Within PET-OMat-S (machine-learned potential), the neutral Zr vacancy (14-fold site) in Zr6CoSe2 (space group P31m, trigonal) (27-atom supercell, referenced to the pure elements) is found to have a formation energy of 2.07 eV. Neutral antisite La on the Co sublattice (6-fold site) in La3Co2In4 (space group P3, trigonal) (27-atom supercell, referenced to the pure elements) was studied in PBEsol, where its formation energy equals 0.78 eV. The neutral Al vacancy (site 3 of 5) in La2AgAl7 (space group P-4m2, tetragonal) (40-atom supercell, referenced to the pure elements) was studied in r2SCAN+D3(BJ)-ATM+SOC, where its formation energy equals 0.90 eV. A neutral Hf vacancy (site 1 of 5) in Hf12Al3Sn (space group P4/mmm) (32-atom cell, from the pure elements) was studied in MACE-MPA-0 (machine-learned potential), where its formation energy equals 2.21 eV. Within PBEsol, the neutral O vacancy (site 5 of 8) in Mg3In2SnO8 (space group Cm, monoclinic) (28-atom supercell, referenced to the pure elements) is found to have a formation energy of 4.27 eV. The neutral Si vacancy (site 1 of 8) in TiV2WSi8 (space group P2, monoclinic) (36-atom supercell, referenced to the pure elements) was studied in PET-OMAD-S (machine-learned potential), where its formation energy equals 1.85 eV. Within LDA, the neutral Al vacancy (site 3 of 6) in GaAl6P6As (space group R3m, rhombohedral) (42-atom supercell, referenced to the pure elements) (remark: doubtful: it includes the strain energy of another functional's geometry) is found to have a formation energy of 5.26 eV. A neutral S-on-Se antisite (site 5 of 5) in Zn8SSe7 (space group Cm) (32-atom cell, from the pure elements) was studied in PBEsol (remark: doubtful: it relaxed to a cell whose proportions differ from the given one's by over 8%), where its formation energy equals -0.28 eV. Within LDA, neutral antisite Ga on the In sublattice (site 3 of 5) in In5Ga3N8 (space group Pm, monoclinic) (32-atom supercell, referenced to the pure elements) (remark: doubtful: it includes the strain energy of another functional's geometry) is found to have a formation energy of -0.76 eV. The neutral Ga vacancy (site 3 of 3) in InGa6P7 (space group Imm2, orthorhombic) (28-atom supercell, referenced to the pure elements) was studied in PET-OMat-S (machine-learned potential), where its formation energy equals 4.06 eV. The neutral Te vacancy (site 1 of 2) in Pt5S2Se6Te2 (space group Cm, monoclinic) (30-atom supercell, referenced to the pure elements) was studied in rVV10, where its formation energy equals 1.57 eV. Neutral antisite Ni on the P sublattice in UNi2P2 (space group I4/mmm, tetragonal) (25-atom supercell, referenced to the pure elements) was studied in r2SCAN (remark: doubtful: it includes the strain energy of another functional's geometry), where its formation energy equals 0.57 eV.